First-principles data

substitutional fluorine impurity (F_O) in low-density (4.75 g cm⁻³) amorphous InGaZnO4, O site, original bond lengths 1.83 Å (Ga), 2.10 Å (In), 2.21 Å (In); HSE06 (relaxed in HSE06) (remark: a learned potential made the glass; not checked against measurements; one site in one model); energy of reaction of ½F2 with the oxygen vacancy of charge 0 to give a filled site of charge +1 (Fermi level at the bottom of the conduction band, negative if energetically favourable) -3.55 eV; energy of reaction of ½F2 with the oxygen vacancy of charge +2 to give a filled site of charge +1 (Fermi level at the bottom of the conduction band, negative if energetically favourable) -5.15 eV